First-principles data

| crystal | case | method | scalar surface stress ½ Tr f (positive if tensile) [N/m] |
|---|---|---|---|
| (110) cubic SrVO3 surface | half a plane of O termination above SrVO | r2SCAN meta-GGA | -0.4 |